Simulation summary

Calculations on the reaction Si-N + NH3 → Si-NH2 + H-N of one molecule with one Si-N bond in Si-rich hydrogenated amorphous silicon nitride (a-SiN:H, 13 at.% H, Si₅₂N₅₆H₁₆ supercell) (at one 1.83 Å bond picked for a low product, with the attacked Si bonded to 3 N and 1 Si, and the leaving N to 3 Si at angles of 114° and 125° to the bond) with r2SCAN+rVV10 (remark: this method missed its lab check on reaction energies; the glass is a bond-switching model) yield an energy of the product minus that of the free molecule plus the empty glass of -0.84 eV.
Calculations on Mn single atom on free-standing graphene with a V_C defect whose 3 nearest-neighbour atoms are substituted by N with HSE06+rVV10 on r2SCAN+rVV10 geometries (remark: the same calculation in r2SCAN+rVV10 missed its lab check) yield a binding energy at the most stable site, relative to the free atom (positive = bound) of 3.89 eV, an energy at the penetration transition state, referenced to the free atom of -0.90 eV, an energy at the global minimum site vs. adatom on the pristine sheet of -3.86 eV and a ΔE_TS for passing through the sheet (ref. adatom on pristine sheet) of -0.86 eV.
With r2SCAN on HSE06 geometries, we obtain for V(Ge) in zincblende Si₀.₅Ge₀.₅ (F-43m) (an ordered alloy, charge -2, spin 1, about D2d symmetry, nucleus: Si with 4 Ge at 2.40 to 2.44 Å, 4.24 Å from the atom with the most spin, mean of 4 alike) (remark: a lower, rearranged state exists; the state is in doubt; the isotropic part lacks core polarization) a ²⁹Si Fermi contact term of -18.2 MHz and an anisotropic ²⁹Si hyperfine constant b (A∥ = a + 2b) of -2.43 MHz.
With HSE06, we obtain for As on Ca's site in CaF2 (Fm-3m) a ZPL position for hole capture by a center of charge 0 of 5.92 eV, a reorganisation energy λ for hole capture by a centre of charge 0 of 2.59 eV, a mean phonon energy ħω for hole capture at q = 0 of 36 meV, a lower limit of the Huang-Rhys parameter for hole capture at q = 0 of 72.6, a classical energy barrier for hole capture by multiphonon emission at charge 0 of 1.08 eV and an emission peak energy for radiative hole capture in charge state 0 of 3.34 eV.
With HSE06 (relaxed in HSE06), we obtain for an interstitial O2 molecule in amorphous In-Ga oxide (In:Ga = 3:1) (at a site beside a void where it rests at charge 0 as a triplet O2 molecule, with O bonded to In at 2.64 Å, and O bonded to no metal) (remark: a learned potential made the glass; not checked against measurements, and a related check on crystals missed; one site in one model) a (0/2−) transition level below the conduction band of 0.37 eV, a (0/−) acceptor level below the conduction band of 0.56 eV and a (−/2−) double acceptor level below the conduction band of 0.19 eV.
Calculations on the reaction Co(cyclo[CCHCHCHCH])(CO)2* → Co(CO)2* + cyclo[CCHCHCHCH]* on Co/Si-terminated CoSi(100) with harmonic transition-state theory on rev-vdW-DF2 (remark: this method missed its lab check on barriers; the barrier may be far too high, as the path may not begin at the reactant's lowest pose; only an estimate, as no saddle converged) yield a lg(k_fwd/s⁻¹) at 200 °C of 5.2, a lg(k_fwd/s⁻¹) at 300 °C of 6.8, a lg(k_fwd/s⁻¹) at 400 °C of 7.9 and a common logarithm of the rate constant of the back reaction in s⁻¹ per site, at 300 °C and unit coverages of 7.2.
Calculations on the bcc Ta Σ3[1-10](77-8)/(-1-14) ATGB with r2SCAN (remark: not checked against measurements) yield a separation energy per unit area with respect to the crystal's relaxed free surfaces of 5.34 J/m² and a single-crystal cleavage work parallel to the boundary planes of 5.87 J/m².
Calculations on SiH3(NEt2) adsorbed on bare Mo(110) (not dissociated, surface concentration 0.89E14 cm-2) with vdW-DF2 (remark: at best metastable, as a reacted form is lower in r2SCAN+rVV10) yield a min. d(Si–Mo), adsorbate Si to surface Mo of 2.61 angstrom.
Calculations on a Ga atom (neighbours O at 1.81, 1.86 and 1.87 Å; nearest metal Ga at 3.12 Å; 1.83 Å from the defect) with the most spin in its sphere at an O vacancy (charge +1; the missing O was bonded to 2 In and 1 Ga; nearest metals Ga at 1.8 Å, In at 2.2 Å, In at 2.6 Å, In at 3.2 Å and In at 3.4 Å) in amorphous ternary oxide containing indium and gallium in a mole ratio of 2 to 1 with LAK on r2SCAN geometries (remark: not checked against measurements; a learned potential made the glass; it may ionize in a larger cell; the isotropic part lacks core polarization; this form is never the stable one in HSE06) yield a ⁶⁹Ga Fermi-contact hyperfine constant of 1421 MHz, a ⁶⁹Ga principal HFCC (smallest in magnitude) of 1357 MHz, an intermediate-magnitude principal component of the gallium-69 hyperfine interaction of 1360 MHz and a ⁶⁹Ga hyperfine tensor eigenvalue of greatest magnitude of 1544 MHz.
Calculations on a substrate-free layer, 0.83 nm thick, parallel to the (010) plane of NiSi (Pnma) (number of atomic layers N = 5) with r2SCAN yield a relaxed interlayer distance between layers 1 and 2 from the top of 1.563 angstrom, a relaxed interlayer distance between layers 2 and 3 from the top of 1.668 angstrom and a relaxed interlayer distance between layers 3 and 4 from the top of 1.668 angstrom.
Calculations on Liᵢ in zincblende InP (F-43m) (lowest-energy structure on the migration pathway) with r2SCAN (remark: this method missed its lab check) yield an isotropic elastic dipole in charge state +1 with the Fermi level at the VBM (positive for lattice expansion) of 3.6 eV.
With rev-vdW-DF2, we obtain for atomic Br adsorbed on Mo/N-terminated β-Mo2N(001) (remark: this method missed its lab check on binding energies) a ΔG_ads (harmonic approximation, 200 °C, 10 Pa) of -3.02 eV, a ΔG_ads (harmonic approximation, 300 °C, 10 Pa) of -2.82 eV and a ΔG_ads (harmonic approximation, 400 °C, 10 Pa) of -2.62 eV.
With r2SCAN, we obtain for oxygen vacancy (V_O) close to the interface between amorphous HfO₂ and amorphous InGa₃Zn₂O₈ (layer: amorphous InGa₃Zn₂O₈, distance from interface 2: 6.3 Å, bonded atoms: 3 Ga + 1 Zn) (remark: one site in one model; the glass itself may hold the carrier; a nearby site is lower; a lower state of another sort isn't counted; a lower structure may be missing; the same calculation in HSE06 missed its lab check) a +2/0 CTL referenced to the VBM of amorphous InGa₃Zn₂O₈ of 1.31 eV.
With HSE06, we obtain for Bᵢ in WO₃ (P2₁/c) (remark: a lower state may be missing; a less sure level; not converged with the cell's size; may be too deep; the host's gap is unsure; this method missed its lab check) a (2+/+) double donor level above the valence band of 2.90 eV and a (2+/+) double donor level below the conduction band of 0.20 eV.
Calculations on the gas-phase dissociation MnMe(CO) → Mn(CO) + CH3 with r2SCAN-D4//ωB97X-D3(BJ) (remark: not checked against measurements; a structure keeps a stray imaginary mode; a ligand is only loosely held, with no true bond) yield a BDE at 0 K of 2.83 eV.
Calculations on gaseous SnCl(NMe2) (name: chloro(dimethylamido)tin) with binary-encounter-Bethe (BEB) theory on Hartree-Fock orbitals with an ωB97M-V threshold (remark: not checked against measurements) yield a 10 eV total electron ionisation (EI) cross-section of 0.719 Å², a 12 eV total electron ionisation (EI) cross-section of 1.61 Å², a 15 eV total electron ionisation (EI) cross-section of 3.53 Å², a 20 eV total electron ionisation (EI) cross-section of 7.04 Å², a 30 eV total electron ionisation (EI) cross-section of 11.7 Å² and a 50 eV total electron ionisation (EI) cross-section of 15.2 Å².
Calculations on interstitial C in alpha-Al2O3 (R-3c) (net spin 0 μB at charge +2 and 1 μB at charge +1, in a metastable form at charge +2) with HSE06 (remark: the same atoms are lower as another defect; one charge is never the lowest (negative U)) yield a total mass-weighted distortion ΔQ (+2/+1) of 3.35 amu^½ Å and a largest atom displacement on changing charge state, +2/+1 of 0.54 angstrom.
With r2SCAN+rVV10 with HSE06 band edges, we obtain for Ge on S's site in wurtzite CdS (P63mc) (remark: a further charge may be stable) a highest stable defect charge state of 4 e and a lowest stable defect charge state of -1 e.
With r2SCAN, we obtain for an O atom (bonded to 1 Ga and 2 Zn; 3.55 Å from the defect) at interstitial H (charge -1; as a hydroxyl; nearest metals Ga at 2.3 Å, Zn at 2.5 Å, Zn at 2.8 Å, Zn at 2.9 Å and Zn at 3.0 Å) in amorphous ternary oxide containing gallium and zinc in a mole ratio of 1 to 1 (remark: such values missed their lab check; a learned potential made the glass; metals trap two of the electrons, and in HSE06 such forms are almost never as stable as charge +1; includes a lasting rearrangement of the glass) a ¹⁷O NMR quadrupolar coupling parameter C_Q of 4.17 MHz and an electric field gradient asymmetry parameter of 0.82.
With PBE0-D3(BJ)//ωB97X-D3(BJ), we obtain for the gas-phase dissociative ionization e⁻ + Si(CF3)F → SiF + CF3⁺ + 2 e⁻ (remark: not checked against measurements) a thermodynamic energy threshold E_thr at 0 K of 11.90 eV.
Calculations on the band of the umbrella of CH3 bonded to O (3 modes per cell) at the reacting site after the step O-H* + Hf(OMe)4 → O-Hf(OMe)3* + MeOH on hydroxylated (-111) surface of monoclinic HfO₂ with 2.3 terminal OH/nm² and 2.3 bridging OH/nm² (cell area 1.3 nm²) with r2SCAN+rVV10 (remark: such values missed their lab check in r2SCAN+rVV10; the product may have lower forms) yield a minimum harmonic wavenumber among the band's modes of 1454 cm⁻¹ and a highest harmonic frequency in the band of 1473 cm⁻¹.
With r2SCAN+rVV10, we obtain for polar orthorhombic (Pca21) Hf0.5Zr0.5O2 with In on 12.5% of the cation sites and compensating vacancies on 3.12% of the O sites (stress-free, one quasi-random Hf14Zr14In4O62 cell) a V per cation of 33.78 Å^3 and an average polar anion displacement relative to the fluorite structure of 0.228 angstrom.
With rev-vdW-DF2, we obtain for CHCHCHC on Si-terminated tetragonal WSi₂(112) (remark: this method missed its lab check) a formation energy relative to CH₄(g) and H₂(g) of 4.29 eV.
With HSE06, we obtain for an adatom of Pt on free-standing monolayer 1T-HfS2 (remark: a hybrid suits the metal reservoir poorly; not checked against measurements) a ΔH_f(q = 0) vs fcc Pt of 0.99 eV.
With HSE06 on r2SCAN geometries, we obtain for an O atom (bonded to 2 In and 1 Ga at 1.97 to 2.08 Å) in reduced-density amorphous InGaZnO₄ (ρ = 5.24 g cm⁻³) (defect-free, melt-quenched sample 6) (remark: such values missed their lab check; a learned potential made the glass) a ¹⁷O NMR quadrupolar coupling parameter C_Q of 5.10 MHz.
Calculations on RP-structured Ba₂TiO₄ (coherent (001) film at 0% biaxial strain, one I4/mmm domain, ideal R-P cell axes chosen so that a ≤ b, 0 K, strain held constant) with LDA (remark: the same calculation in r2SCAN+rVV10 missed its lab check; functionals disagree on whether it's polar) yield an average static dielectric constant of 228, a static ε_r perpendicular to the film surface of 19.8, an ε_s along a of 333, a static permittivity ε_b of 333 and a static permittivity parallel to the c axis of 19.8.
Calculations on a substrate-free layer, 1.7 nm thick, parallel to the (001) plane of TiSi₂ (Fddd) (a < b < c setting, 8 atomic layers thick, ordered F adlayer on the top surface at 5.1 atoms/nm², T = 300 K, transport along [100]) with PBEsol on rescaled r2SCAN geometries (remark: not checked against measurements) yield a ballistic conductance per unit width at E − E_F = -0.2 eV of 12.0 G₀/nm, a ballistic conductance per unit width at E − E_F = -0.1 eV of 10.8 G₀/nm, a ballistic conductance per unit width at E − E_F = +0.1 eV of 9.88 G₀/nm and a ballistic conductance per unit width at E − E_F = +0.2 eV of 10.4 G₀/nm.
Calculations on a shorted metal-ferroelectric-metal structure of Pca2_1 HfO₂(001) with V-terminated VN(111) as top and bottom electrodes (d = 8 cation planes, B1-phase VN strained to be commensurate with the film, one domain, abrupt junctions, P referred to the cubic fluorite parent phase) with PBEsol on r2SCAN+rVV10 geometries (remark: the same calculation in r2SCAN+rVV10 missed its lab check; includes any change in the interface's bonding) yield an n-type SBH difference between polarization states (away from minus toward the electrode) of -0.31 eV.
With CCSD(T)//ωB97X-D3(BJ), we obtain for the gas-phase dissociative ionization e⁻ + ZrCl3(NHMe) → ZrCl3 + NHMe⁺ (rearranged) + 2 e⁻ (remark: not checked against measurements) a thermodynamic energy threshold E_thr at 0 K of 10.07 eV.
Calculations on the reaction GeH3CH3(g) → GeH2CH3* + H* (dissociative adsorption) at two bonded surface atoms (bare Ge and bare Ge) on otherwise H-covered Ge(110) (1.36 nm² cell) with HSE06-D3(BJ)//r2SCAN+rVV10 (remark: r2SCAN+rVV10 missed its lab check on barriers) yield an activation barrier from the adsorbed state of 0.79 eV, an E_TS relative to separated reactants of 0.20 eV, a reverse activation energy of 2.07 eV and a max(E_j − E_i) over all states i and later states j of the reaction path of 0.79 eV.
With r2SCAN+rVV10, we obtain for the reaction Ti-O + H2O → Ti-OH + H-O of one molecule with one Ti-O bond in TiO₂ in non-crystalline form (product, from one representative scissile bond (1.92 Å) with the attacked Ti centre bound to 6 O and the leaving-group O bound to 3 Ti at 97° and 155° to the scissile bond) (remark: a learned potential made the glass; other bonds change too; the attacked bond doesn't fully break) a leaving-group distance d(Ti–O_lg) at the attacked Ti of 2.08 angstrom, an interatomic distance from the attacked Ti center to the O of the reacting molecule of 1.94 angstrom, a distance between the attacking molecule's oxygen and the transferring hydrogen of 3.24 angstrom and an interatomic distance between the departing O and the migrating H of 0.98 angstrom.
Calculations on the formation of neutral [Ni(C₂H₆O₇P₂)(H₂O)₄] plus H₂O and H⁺ from the [Ni(C₂H₇O₇P₂)(H₂O)₅]⁺ cation in water (ligand, in any protonation state: 1-hydroxyethane-1,1-diphosphonate) with r2SCAN-D4/SMD//B3LYP-D4 with no outer waters and a literature proton hydration energy (remark: the same calculation in ωB97M-V/SMD missed its lab check; the method's mean absolute error on like measurements is 4.0 log units) yield a pKa (25 °C) of -4.7.